First-principles data

Formula	Method	Remark	Result
Si₀.₅Ge₀.₅/Si(111) interface	hybrid DFT (HSE06)	the alloy is an ordered stand-in	valence band offset (Si0.5Ge0.5 less Si) 0.45 eV; conduction band offset (Si0.5Ge0.5 less Si) 0.04 eV
Ge/Si(110) heterojunction	DFT (r2SCAN)	-	valence band offset (Ge less Si) 0.85 eV; conduction band offset (Ge less Si) 0.03 eV
interface of β-Si3N4 on Si(111)	hybrid DFT (HSE06)	an idealized interface; this method failed its lab check	valence band offset (Si3N4 less Si) -1.31 eV; conduction band offset (Si3N4 less Si) 3.44 eV
interface between In₀.₂₅Ga₀.₇₅N and the GaN(0001) substrate	DFT (r2SCAN)	-	valence band offset (In0.25Ga0.75N less GaN) 0.21 eV; conduction band offset (In0.25Ga0.75N less GaN) -0.57 eV